Computed values

* YGeTe3 in R-3: optB86b-vdW formation energy from the elements -0.74 eV/atom
* TlGeSbO6 in P312: r2SCAN meta-GGA (remark: or more) interband spacing to the next-higher band at the electron band edge 5.00 eV, minimum interband spacing to the next-higher band over near-edge electron states 5.00 eV
* Li3UO4 in C2/m: r²SCAN+U computed E_gap 2.20 eV
* Ca2CuSi3 in Imm2: r2SCAN meta-GGA calculated density 3.20 g/cm3, decomposition energy ΔE_d (compound minus competing phases) 98 meV/atom, atomization energy per atom 4.15 eV/atom, density of states at the Fermi level 0.46 per eV per atom